When tetragonal Al$_{8}$Co$_{3}$NiRu$_{4}$ (I4/mmm, No. 139) is calculated with r²SCAN, the formation energy is -0.70 eV per atom.